Computed values

With RPBE on r2SCAN geometries, we obtain for an extra Na atom in amorphous Ta4N5 (relaxed from the largest voids, mean over sites) (remark: the same calculation in r2SCAN missed its lab check; a learned potential made the glass; the glass settled further at some sites; single hops understate the barrier to diffusion) a single-hop diffusion barrier, easiest hop of 1.87 eV and a solution energy at the saddle point of the lowest-barrier hop, relative to bulk Na of 2.27 eV.